At the HISS level, oxygen vacancy near the SiO2/Si(111) interface (site in the amorphous SiO2 film, 5.1 Å off interface 2, CN = 2 (Si)) (remark: one site in one model; shallow levels aren't counted) shows a defect charge stable across the Si bandgap of 0.00 e.